Ba3Se4I2 (space group #15) by HSE06 → calculated band gap 2.5 eV
Cu3Zn2S4 (space group #6), non-spin-polarized by r2SCAN → calculated band gap 0.0 eV
TlZnAsS3 (space group Cmce), start: r²SCAN by GW (G0W0 from r²SCAN) → calculated band gap 2.9 eV
BaPb(OH)4 (space group P2) by r²SCAN+rVV10 → calculated band gap 3.4 eV
TlPb2BrCl6 (space group #12) by HSE06 → calculated band gap 2.5 eV
copper monoiodide (space group #55) by r²SCAN+rVV10 → calculated band gap 1.9 eV; vs measured: CuI (sphalerite, F-43m): band gap 2.95 eV (298 K, direct)
B2 LaMg (space group #221) by r2SCAN → calculated band gap 0.0 eV; vs measured: band gap 0 eV (a metal, no gap)
K2ThO3 (space group #12) by HSE06 → calculated band gap 5.3 eV
antifluorite K2PtCl6 (space group Fm-3m) by HSE06 → calculated band gap 3.1 eV
KMgCl3 (space group Pm-3m) by DD-RSH-CAM → calculated band gap 8.1 eV
BaBiO2I (space group Cmcm) by HSE06 → calculated band gap 4.0 eV
zinc chromate(VI) (space group #82) by r²SCAN+U → calculated band gap 2.7 eV